Computed values

- α-cristobalite SiO2(101) with 4.9 single silanols per nm², band of the torsion of OH bonded to Si (one mode per cell) at the reacting site before the step Hf-O-H* + SiCl4 → Hf-O-SiCl3* + HCl (earlier: HfCl4 binds at O-H and loses Cl as HCl, then H2O replaces the grafted group's Cl with OH, releasing HCl (three times)), 1.6 nm² cell: rev-vdW-DF2 (remark: not checked against measurements) infrared intensity I⊥ (per cell, field perpendicular to the surface plane) 25 km/mol
- otherwise H-covered Si(110), band of the scissor of NH2 bonded to Si (one mode per cell) at the reacting site after the step NH3(g) → NH2* + H* (at two bonded surface atoms (bare Si and bare Si)), 1.3 nm² cell: r2SCAN+rVV10 (remark: not checked against measurements; the product may have lower forms) infrared intensity I⊥ (per cell, field perpendicular to the surface plane) 6.7 km/mol
- (0001)-oriented β-Si₃N₄ with 6.0 NH₂ and 6.0 NH surface species per nm², band of the N-H stretch of hydrogen-bonded NH bonded to two Si (the lower in wavenumber of 2 such; one mode per cell) at the reacting site before the step N-H* + N-Hf(NH2)3* → (N)2Hf(NH2)2* + NH3 (earlier: HfCl4 binds at N-H and loses Cl as HCl, then NH3 replaces the grafted group's Cl with NH2, releasing HCl (three times)), 1.5 nm² per periodic cell: DFT-PBEsol (remark: not checked against measurements; rough, from few k-points) sum of the two in-plane components of the infrared intensity per cell 1700 km/mol